First-principles data

crystal; symmetry; system; method; remark; result; experimental value
V; Im-3m; -; PBEsol; -; "a-axis length 2.958 angstrom; D_calc 6.536 g/cm^3; mean nearest-neighbour distance 2.562 angstrom"; a = 3.03 Å (bcc), density 6.12 g/cm³ (bcc, 293 K)
orthorhombic MgY2Rh2; Immm; under an applied pressure of 6 GPa; r²SCAN; -; "a-axis length 4.142 angstrom; cell parameter along the b axis 5.857 angstrom; c 8.115 angstrom; D_calc 6.881 g/cm^3; mean nearest-neighbour distance 2.715 angstrom; shortest Rh nearest-neighbour distance 2.602 angstrom"; -
orthorhombic InGa2AlAs4; Pmm2; biaxially strained by -0.8% in the (001) plane; HSE06; -; "a-axis length 4.053 angstrom; cell parameter along the b axis 4.056 angstrom; c 11.70 angstrom; D_calc 5.018 g/cm^3; mean nearest-neighbour distance 2.481 angstrom; shortest As nearest-neighbour distance 2.456 angstrom"; -
rhombohedral Sc3S2; R-3m; -; r²SCAN; -; "a-axis length 3.593 angstrom; c 26.30 angstrom; D_calc 3.373 g/cm^3; mean nearest-neighbour distance 2.587 angstrom"; -
FeAsF6; R-3; -; r²SCAN; "not the ground state; doubtful: two programs disagree under PBEsol"; a-axis length 5.175 angstrom; -
tetragonal GaAlP2; P-4m2; under an applied pressure of 4.5 GPa; r²SCAN; -; "a-axis length 3.806 angstrom; c 5.374 angstrom; D_calc 3.384 g/cm^3; mean nearest-neighbour distance 2.329 angstrom; shortest Ga nearest-neighbour distance 2.330 angstrom; distance from Ga to its farthest first-shell neighbor 2.330 angstrom"; -
Sc3GaN4; Cmmm; -0.5% biaxial strain in the (010) plane; r²SCAN; -; "a-axis length 6.202 angstrom; cell parameter along the b axis 9.038 angstrom; c 3.127 angstrom; D_calc 4.939 g/cm^3; mean nearest-neighbour distance 2.187 angstrom; shortest Ga nearest-neighbour distance 2.156 angstrom"; -
CuAu-ordered GaAlN2; P-4m2; -; r²SCAN; -; "a-axis length 3.140 angstrom; c 4.425 angstrom; D_calc 4.745 g/cm^3; mean nearest-neighbour distance 1.906 angstrom; shortest Ga nearest-neighbour distance 1.951 angstrom; distance from Ga to its farthest first-shell neighbor 1.951 angstrom"; -